With OFR2, we obtain for AuAsSe4 (C2/c) an electron effective mass m* of 0.76 m0.